r²SCAN, static, by perturbation theory predicts that Au₂(SeO₃)₂(SeO₄) (Cmc2₁) has a static SHG d_max (parallel polarizations) of 3.44 pm/V and a powder-averaged static SHG coefficient of 2.72 pm/V.